Calculated properties

## BaCaS₂ (No. 166), +0.8% (0001) biaxial strain
r2SCAN results
cell volume per atom: 28 Å³/atom

## ZnInGaS₄ (No. 82)
BEEF-vdW results
cell volume per atom: 23 Å³/atom

## Ge₅Si₂C (No. 35), under 12 GPa
PBEsol results
cell volume per atom: 17 Å³/atom

## Pb2CdSnSe4 (R3m), -0.8% uniaxial strain along [0001]
SCAN+rVV10 results
cell volume per atom: 27 Å³/atom